First-principles data

PBEsol + non-self-consistent spin-orbit coupling on rescaled r2SCAN geometries predicts that an isolated 1.16 nm thick (100) slab of Ir in Fm3̄m, #225 (6 atomic layers thick, top surface covered by an ordered chlorine overlayer at 6.7 atoms nm⁻², T = 300 K, current ∥ [011]) (remark: not checked against measurements) has a width-normalised Sharvin conductance GSh/W of 16.2 G₀/nm, a ballistic conductance per unit cross-sectional area of 1.09 ×10¹⁵ S/m², a Sharvin conductance per unit area relative to the bulk value of 0.564, a conductivity ratio σ/σ_bulk assuming equal, constant relaxation times of 0.368 and a ballistic conductance ratio G/G_clean (same crystallographic direction) of 0.750.
PBEsol on rescaled r2SCAN geometries predicts that a free-standing 0.73 nm thick (111) film of Mo in Im-3m (8 atomic layers, 300 K, current along [10-1]) (remark: not checked against measurements) has a ballistic-limit G/W (chemical potential shift Δμ = -0.2 eV) of 7.46 G₀/nm, a ballistic-limit G/W (chemical potential shift Δμ = -0.1 eV) of 7.22 G₀/nm, a ballistic-limit G/W (chemical potential shift Δμ = +0.1 eV) of 4.79 G₀/nm and a ballistic-limit G/W (chemical potential shift Δμ = +0.2 eV) of 4.94 G₀/nm.
r²SCAN gives an isolated 0.56 nm thick (001) slab of Ni1 Si1 in Pnma, #62 (atomic layers: 8, termination: Si on Ni (both faces), unrelaxed first interlayer spacing: 0.59 Å, temperature: 300 K, current direction: [010]) (remark: not checked against measurements; a slightly lower magnetic state may exist) a ballistic-limit G/W (chemical potential shift Δμ = -0.2 eV) of 4.75 G₀/nm, a ballistic-limit G/W (chemical potential shift Δμ = -0.1 eV) of 6.29 G₀/nm, a ballistic-limit G/W (chemical potential shift Δμ = +0.1 eV) of 6.46 G₀/nm and a ballistic-limit G/W (chemical potential shift Δμ = +0.2 eV) of 6.00 G₀/nm.
RPBE on rescaled r2SCAN geometries gives an isolated 0.41 nm thick (112̄0) slab of Ru in P6₃/mmc, #194 (conduction along [0001] at 300 K, 3 atomic planes thick) (remark: not checked against measurements; functionals differ widely on its moments) a ballistic-limit G/W (chemical potential shift Δμ = -0.2 eV) of 6.24 G₀/nm, a ballistic-limit G/W (chemical potential shift Δμ = -0.1 eV) of 6.55 G₀/nm, a ballistic-limit G/W (chemical potential shift Δμ = +0.1 eV) of 7.29 G₀/nm and a ballistic-limit G/W (chemical potential shift Δμ = +0.2 eV) of 8.85 G₀/nm.
r²SCAN gives an isolated 1.12 nm thick (111) slab of Al1 Ru1 in Pm3̄m, #221 (13-atomic-layer slab, Al termination on both surfaces, 300 K, current ∥ [12̄1]) (remark: not checked against measurements) a width-normalised Sharvin conductance GSh/W of 10.5 G₀/nm, a ballistic conductance per unit cross-sectional area of 0.729 ×10¹⁵ S/m², a Sharvin conductance per unit area relative to the bulk value of 0.533 and a conductivity ratio σ/σ_bulk assuming equal, constant relaxation times of 0.243.
PBEsol on rescaled r2SCAN geometries predicts that an isolated 0.61 nm thick (111) slab of Co1 Si2 in Fm3̄m, #225 (6 atomic layers thick, terminated on each side by Si 0.77 Å above the next Co plane before relaxation, ordered top-side H adsorption at 8.2×10¹⁴ atoms/cm², [101̄] transport at 300 K) (remark: not checked against measurements) has a width-normalised Sharvin conductance GSh/W of 4.28 G₀/nm, a ballistic conductance per unit cross-sectional area of 0.541 ×10¹⁵ S/m², a Sharvin conductance per unit area relative to the bulk value of 0.673, a conductivity ratio σ/σ_bulk assuming equal, constant relaxation times of 0.730 and a ballistic conductance ratio G/G_clean (same crystallographic direction) of 0.513.
r²SCAN predicts that a free-standing 1.68 nm thick (10-10) film of MoP in P-6m2 (12 atomic layers, unlike faces with the top one P-terminated, 300 K, current along [0001]) (remark: not checked against measurements) has a width-normalised Sharvin conductance GSh/W of 11.6 G₀/nm, a ballistic conductance per unit cross-sectional area of 0.533 ×10¹⁵ S/m², a Sharvin conductance per unit area relative to the bulk value of 0.726 and a conductivity ratio σ/σ_bulk assuming equal, constant relaxation times of 0.466.
RPBE on rescaled r2SCAN geometries predicts that an isolated 1.86 nm thick (111) slab of Cu in Fm3̄m, #225 (conduction along [12̄1] at 300 K, 9 atomic planes thick) (remark: not checked against measurements) has a width-normalised Sharvin conductance GSh/W of 25.9 G₀/nm, a ballistic conductance per unit cross-sectional area of 1.05 ×10¹⁵ S/m², a Sharvin conductance per unit area relative to the bulk value of 0.979 and a conductivity ratio σ/σ_bulk assuming equal, constant relaxation times of 0.954.
RPBE on rescaled r2SCAN geometries gives an isolated 1.82 nm thick (110) slab of Al1 Ni1 in Pm3̄m, #221 (9 atomic layers thick, top surface covered by an ordered nitrogen overlayer at 8.6 atoms nm⁻², T = 300 K, current ∥ [001]) (remark: not checked against measurements) a width-normalised Sharvin conductance GSh/W of 18.1 G₀/nm, a ballistic conductance per unit cross-sectional area of 0.756 ×10¹⁵ S/m², a Sharvin conductance per unit area relative to the bulk value of 0.783, a conductivity ratio σ/σ_bulk assuming equal, constant relaxation times of 0.580 and a ballistic conductance ratio G/G_clean (same crystallographic direction) of 0.779.
RPBE on rescaled r2SCAN geometries predicts that an isolated 0.76 nm thick (100) slab of Rh in Fm3̄m, #225 (4 atomic layers thick, top surface covered by an ordered hydrogen overlayer at 6.9 atoms nm⁻², T = 300 K, current ∥ [001]) (remark: not checked against measurements; functionals differ widely on its moments) has a ballistic-limit G/W (chemical potential shift Δμ = -0.2 eV) of 17.6 G₀/nm, a ballistic-limit G/W (chemical potential shift Δμ = -0.1 eV) of 19.8 G₀/nm, a ballistic-limit G/W (chemical potential shift Δμ = +0.1 eV) of 14.9 G₀/nm and a ballistic-limit G/W (chemical potential shift Δμ = +0.2 eV) of 12.6 G₀/nm.
PBEsol on rescaled r2SCAN geometries predicts that an isolated 2.36 nm thick (111) slab of Al3 Sc1 in Pm3̄m, #221 (conduction along [101̄] at 300 K, 10 atomic planes thick) (remark: not checked against measurements) has a ballistic-limit G/W (chemical potential shift Δμ = -0.2 eV) of 12.6 G₀/nm, a ballistic-limit G/W (chemical potential shift Δμ = -0.1 eV) of 11.9 G₀/nm, a ballistic-limit G/W (chemical potential shift Δμ = +0.1 eV) of 11.0 G₀/nm and a ballistic-limit G/W (chemical potential shift Δμ = +0.2 eV) of 10.7 G₀/nm.